Calculations on SrZrPd2 in P4/mmm (-0.5% biaxial strain in the (001) plane) with r2SCAN meta-GGA yield a theoretical band gap of 0.00 eV.

Experimentally, unstrained Ti3Au (A15, Pm-3n) has a band gap of 0 eV (a metal, no gap). Calculations on Ti3Au in Cmcm (on the lattice of Ti3Rh) with optPBE-vdW yield a theoretical band gap of 0.00 eV.

With r2SCAN meta-GGA, we obtain for Ti₂TaPd₃Ge₃ in Amm2 a theoretical band gap of 0.00 eV.

With SCAN, we obtain for Cs₂K₂OBr₂ in I4/mmm (keeping the Cs₂K₂OI₂ lattice) a theoretical band gap of 1.60 eV.